A neutral H interstitial in MgCdZnS3 [Cm] (36-atom cell, from the pure elements) was studied in HSE06 (remark: doubtful: it includes the strain energy of another functional's geometry), where its E$_{f}$ equals 2.35 eV.
Within HSE06, a (001) slab of CsBeF$_{3}$ [P2$_{1}$2$_{1}$2$_{1}$, no. 19] (12.9 Å film) is found to have a theoretical minimum direct band gap of 8.292 eV.
The (110) surface of NbMo3 [Fm-3m] (11.2 Å film) was studied in LDA, where its WF equals 4.74 eV.
A (100) slab of MgMnGe [P4/nmm, no. 129] (5.7 Å film) was studied in PBEsol, where its average nearest-neighbour interatomic distance equals 2.525 Å, its vertical distance between the film's topmost and bottommost nuclei equals 4.032 Å and its minimum nearest-neighbour distance equals 2.404 Å.
Within HSE06, the (110) surface of MoIr [P4/mmm] (5.8 Å film) is found to have an electronic DOS in a window of about ±0.2 eV centered on the Fermi energy of 0.812 states/eV per atom.
Within LDA, zinc incorporated on the cadmium sublattice in KCdCl$_{3}$ [Imma, no. 74] (1 in 6) (remark: doubtful: it includes the strain energy of another functional's geometry) is found to have a substitutional energy of -0.10 eV.
A neutral missing selenium atom (site 3 of 3) in Pb$_{8}$S$_{5}$Se$_{3}$ [Pm, no. 6] (32-atom cell, from the pure elements) was studied in r2SCAN+rVV10 (remark: doubtful: it includes the strain energy of another functional's geometry), where its E$_{f}$ equals 2.62 eV.
A 2D slab of ScSb$_{3}$Se$_{4}$Te$_{2}$ [Pm, no. 6] (1 layer) was studied in SevenNet-0+D3(BJ) (machine-learned potential), where its E$_{form}$ equals -0.53 eV/atom.
Within r2SCAN, a neutral missing selenium atom (site 1 of 3) in Ba$_{2}$HfSe$_{4}$ [P2$_{1}$/m, no. 11] (28-atom cell) is found to have an average nearest-neighbor outward relaxation at the defect site of 0.070 Å and a maximum displacement of a host atom from its unrelaxed position of 0.151 Å.
Within PET-MAD-S 1.6 (machine-learned potential), Sc$_{4}$RhPt$_{2}$Zn [R-3m, no. 166] is found to have a volume per atom of 17.4 A^3/atom.
Rubidium incorporated on the cesium sublattice in Cs$_{2}$PdCl$_{4}$ [P4/mmm, no. 123] (25% Rb) was studied in evGW0@r2SCAN, where its theoretical widest band gap in the vicinity of the Fermi level equals 5.121 eV and its theoretical E$_{LUMO}$ − E$_{HOMO}$ equals 5.121 eV.
Within optB86b-vdW+SOC, a (001) slab of CmAs [Fm-3m, no. 225] (5.8 Å film) is found to have a magnetic moment per atom of 3.30 μ_B/atom.
Within HSE06, the (010) surface of In5P4Sb [Imm2] (10.6 Å film) is found to have an average nearest-neighbour interatomic distance of 2.566 Å, a vertical distance between the film's topmost and bottommost nuclei of 9.045 Å and a minimum nearest-neighbour distance of 2.532 Å.
Within HSE06, mercury incorporated on the aluminum sublattice in NiAs-type AlAs (1 in 18) is found to have an electronic DOS in a window of about ±0.4 eV centered on the Fermi energy of 0.166 states/eV per atom.
Within HSEsol, sulfur incorporated on the oxygen sublattice in a sheet of NiO$_{2}$ (1 in 24) is found to have a theoretical widest band gap in the vicinity of the Fermi level of 2.758 eV and a theoretical E$_{LUMO}$ − E$_{HOMO}$ of 2.758 eV.
A neutral Si-on-Te antisite in Mg2SiTe4 [I-42m] (56-atom cell, from the pure elements) was studied in LDA (remark: doubtful: it includes the strain energy of another functional's geometry), where its E$_{f}$ equals 2.37 eV.
Within HSE06, BaCaCuBiO5 [P4mm] (remark: doubtful) is found to have an electronic DOS in a window of about ±0.4 eV centered on the Fermi energy of 0.105 states/eV per atom and a degree of spin polarisation around E$_{F}$ of -35.22 %.
Copper incorporated on the palladium sublattice (site 3 of 4) in HfPd$_{9}$Zn$_{2}$ [P4/mmm, no. 123] (1 in 18) was studied in MACE-MPA-0 (machine-learned potential), where its substitutional energy equals -0.08 eV.
A (11-20) slab of Sc$_{4}$PtAu$_{2}$Zn [R-3m, no. 166] (9.4 Å film) was studied in PBEsol, where its WF equals 3.68 eV.
Within r2SCAN+D3(BJ), a neutral missing sulfur atom (site 2 of 9) in Hf$_{4}$VS$_{9}$Te [P3m1, no. 156] (45-atom cell) (remark: doubtful: the cells may differ in a second way, such as a distortion that only some of them made, so their differences needn't come from the stated change) is found to have an electronic DOS in a window of about ±0.4 eV centered on the Fermi energy of 0.302 states/eV per atom, a degree of spin polarisation around E$_{F}$ of 26.11 %, a M$_{tot}$ per cell of 2.714 Bohr magnetons and a maximum spin magnetic moment on a single atom of 1.529 Bohr magnetons.
Within PBEsol, a (11-20) slab of YMnC$_{2}$ [P6$_{3}$/mmc, no. 194] (5.0 Å film) (remark: doubtful: the result may have an error that comes from the set-up or the analysis) is found to have a maximum spin magnetic moment on a single atom of 1.734 Bohr magnetons.
A sheet of Ga2SnI6 [R3] (2 layers) was studied in HSE06+D3, where its theoretical minimum direct band gap equals 2.893 eV.
Within r2SCAN, a neutral missing cesium atom in Cs$_{2}$FeNiC$_{6}$N$_{6}$ [Fm-3m, no. 225] (32-atom cell) is found to have a M$_{tot}$ per cell of 5 Bohr magnetons and a maximum spin magnetic moment on a single atom of 1.737 Bohr magnetons.
A (001) slab of TlAt [Fm-3m, no. 225] (3.5 Å film) was studied in PBEsol+SOC, where its ionization potential equals 4.47 eV.